DFT results

MnRuO$_{4}$ (manganese ruthenium oxide) (space group Cmmm) / r2SCAN+U / largest local moment 2.84 μB / saturation magnetic polarisation J$_{s}$ 0.20 T / absolute DOS spin polarization at E$_{F}$ 73 %
NaLiSr$_{2}$As$_{2}$ (sodium lithium strontium arsenide) (space group Ibam) / r2SCAN meta-GGA / average volume per atom 25.5 Å³ per atom
SrCaSi$_{2}$N$_{4}$ (space group P2$_{1}$) / an optimally tuned hybrid (PBE-based) / tuned amount of Fock exchange in the short range 24.0 % / ⟨r²⟩ − ⟨r⟩² of the Wannier function used for tuning 3.10 Å²
ScNi$_{4}$Sb (scandium nickel antimonide) (space group F$\bar{4}$3m) / r2SCAN meta-GGA / largest local moment 0.26 μB / saturation magnetic polarisation J$_{s}$ 0.12 T / absolute DOS spin polarization at E$_{F}$ 31 % / magnetic energy difference ΔE = E$_{other}$ − E$_{FM}$ (lowest-energy other order) 1.8 meV per magnetic atom
Sr$_{3}$Fe$_{4}$O$_{8}$Cl$_{2}$ (space group R$\bar{3}$) / DFT (PBE) / theoretical direct band gap 1.77 eV
AlB$_{3}$O$_{6}$ (aluminium metaborate) (space group C2) / DD-r2SCANH / theoretical VBM–CBM gap 9.92 eV
AlP$_{3}$O$_{9}$ (aluminium metaphosphate) (space group R32) / r2SCAN+rVV10 / theoretical density 2.19 g/cm^3 / energy relative to the most stable decomposition products 24 meV/atom / E$_{coh}$ 5.65 eV per atom [measured: AlP3O9 (cubic, I-43d): density 2.73 g/cm³ (calculated from lattice parameter, X-ray)]
Li$_{4}$BeZnGe$_{2}$ (lithium beryllium zinc germanide) (space group R3m) / r2SCAN meta-GGA / theoretical direct band gap 0.95 eV
CoHfF$_{6}$ (cobalt hafnium fluoride) (space group P$\bar{1}$) / r2SCAN+U / largest local moment 2.66 μB / saturation magnetic polarisation J$_{s}$ 0.00 T / magnetic energy difference ΔE = E$_{other}$ − E$_{FM}$ (lowest-energy other order) -1 meV per magnetic atom
CsNp2O7 (space group P4mm) / r2SCAN meta-GGA / magnetic moment per atom 0.00 μB per atom
Ca$_{2}$Zr$_{3}$O$_{8}$ (calcium zirconium oxide) (space group R$\bar{3}$m) / HSE06 hybrid DFT / theoretical direct band gap 5.66 eV / theoretical density 4.28 g/cm^3 / energy relative to the most stable decomposition products 53 meV/atom
Ba$_{2}$Pt$_{9}$B$_{6}$ (barium platinum boride) (space group P6/mmm) / r2SCAN meta-GGA / average volume per atom 15.8 Å³ per atom
Y2AlCrO6 (space group P21/c) / r2SCAN+U / formation energy per atom -3.47 eV per atom
CdZnV$_{4}$O$_{8}$ (cadmium zinc vanadium oxide) (space group I$\bar{4}$) / HSE06 hybrid DFT / largest local moment 1.52 μB / saturation magnetic polarisation J$_{s}$ 0.00 T / magnetic energy difference ΔE = E$_{other}$ − E$_{FM}$ (lowest-energy other order) -19 meV per magnetic atom
K$_{4}$MoO$_{4}$ (potassium molybdenum oxide) (space group P$\bar{1}$) / r2SCAN meta-GGA / theoretical density 3.03 g/cm^3 / E$_{coh}$ 4.04 eV per atom
SrLu$_{2}$O$_{4}$ (strontium lutetium oxide) (space group Fd$\bar{3}$m) / r2SCAN+U / magnetic moment per atom 0.00 μB per atom